Computed values

the aqueous conversion of [WO2(C3H3O4)2(OH)]⁻ (distorted octahedral, singlet, ligand bound by 3 carboxyl O, protonated at carboxyl O ×2) to [WO2(C3H2O4)(C3H3O4)]⁻ (octahedral, singlet, ligand bound by 4 carboxyl O, protonated at carboxyl O) (balanced by liquid water; ligand, in any protonation state: malonate) was studied in LC-ωPBE-D3(BJ)/SMD//B3LYP-D4 with no outer waters (remark: not checked against measurements), where its standard free energy change ΔG° at 25 °C equals -5.5 kJ mol⁻¹.

the aqueous conversion of [WO(C2H4NO2)(OH)2(H2O)] (distorted octahedral, doublet, ligand bound by 1 amine N and 1 carboxyl O) to [WO(C2H5NO2)(OH)3] (trigonal bipyramidal, doublet, ligand bound by 1 carboxyl O, protonated at amine N) (balanced by liquid water; ligand, in any protonation state: glycinate) was studied in LC-ωPBE-D3(BJ)/SMD//B3LYP-D4 with no outer waters (remark: not checked against measurements), where its standard free energy change ΔG° at 25 °C equals 5.8 kJ mol⁻¹.